We ran r2SCAN meta-GGA on a Ge dangling bond (backed by three Si) near the interface of SiO2 on relaxed Si0.75Ge0.25(001) (0.5 Å into the Si0.75Ge0.25 from interface 2, total charge 0, reaction: Ge• + H2O → Ge-OH + H) (remark: one path at one site in one model; the released atom ends up bonded, not free; an end point may not be fully relaxed; not checked against measurements) and found that its initial-state energy relative to the isolated neutral dangling bond and gas-phase H<sub>2</sub>O is -0.24 eV and its energy at the top of the minimum-energy path relative to the unreacted neutral dangling bond and isolated H<sub>2</sub>O is 1.54 eV.